First-principles data

Sn-for-Ti substitution in amorphous TiB2 (mean over sites) was studied in RPBE on r²SCAN geometries (remark: not checked against measurements; a learned potential made the glass; some hops differ from the host atom's; sites were chosen for an easy hop of the host's atom), where its E_bind to an adjacent Ti vacancy (> 0 for attraction) equals 0.45 eV. Within PBEsol on r²SCAN geometries, Rh-for-Ti substitution in amorphous Ti42C17N41 (mean over sites) (remark: not checked against measurements; a learned potential made the glass; only 1 site gave a value; sites were chosen for an easy hop of the host's atom) is found to have an E_bind to an adjacent Ti vacancy (> 0 for attraction) of 0.47 eV and a difference in vacancy-mediated diffusion activation energy from Ti self-diffusion, taken as barrier difference less vacancy binding energy of -0.47 eV.